KTl2NbSe4 (I-42m, no. 121) by DFT (PBEsol) => E_form -0.70 eV/atom
Fe6PbSi (P4/mmm, no. 123) by DFT (r2SCAN) (remark: doubtful: it relaxed to a cell whose proportions differ from the given one's by over 8%; without LO-TO splitting) => highest optical phonon frequency at Γ 334 cm⁻¹
TiRhIrIn (F-43m, no. 216) by PET-OMAD-S (machine-learned potential) (remark: doubtful: the cell is unstable against strain in DFT) => C11 139.2 GPa, C12 235.6 GPa, C44 86.53 GPa
cubic TaC, -1.6% biaxial strain in the (110) plane by DFT (r2SCAN) (remark: doubtful) => total energy per atom referenced to zero strain 12.01 meV/atom
ordered Sc0.6Ga0.2In0.2N (Imm2, no. 44) by HSEsol+SOC => calculated bandgap 2.06 eV
NaAuBaTe2 (P2/c) by DFT (LDA) (remark: doubtful: it includes the strain energy of another functional's geometry) => E_form -0.94 eV/atom
TaNi6Sn (P4/mmm, no. 123), +2% biaxial strain in the (110) plane, other dimensions held by DFT (r2SCAN) => lowest optical phonon frequency at Γ (imaginary shown as negative) 105.1 cm⁻¹
LiBa4AgC2O10 (I-42m, no. 121) by MACE-MPA-0 (machine-learned potential) => Hill-averaged shear modulus GH 24.27 GPa, VRH Young's modulus 64.07 GPa, C11 116.7 GPa, C12 40.52 GPa, C13 34.09 GPa, C33 89.24 GPa
SrCuZn2Sn (Imm2, no. 44) by r2SCAN+rVV10+SOC => E_form -0.29 eV/atom
Sc6ZnHg2Al3 (Cmmm, no. 65) by DFT (PBEsol) => E_form -0.47 eV/atom
Ba2CdWO6 (I4/m, no. 87) by DFT (PBEsol) => low-frequency dielectric constant 29.2
TaNb2MoP4 (Pmm2) by DFT (LDA) => DOS within ~0.2 eV of EF 0.332 states/eV per atom
BaRuSb (P4/nmm, no. 129) by AM05 => E_form -0.46 eV/atom
Al3As2Sb (P3m1, no. 156), +2% biaxial strain in the (0001) plane, other dimensions held by hybrid DFT (HSE06) => calculated minimum direct band gap 1.273 eV
ordered Ga0.75Al0.25P0.5Sb0.5 (P3m1, no. 156), +1% uniaxial strain along [11-20] by DFT (r2SCAN) => V/N 24.7 Å^3/atom
GaB4P4Sb (Imm2, no. 44) by PET-MAD-S 1.6 (machine-learned potential) => E_form -0.18 eV/atom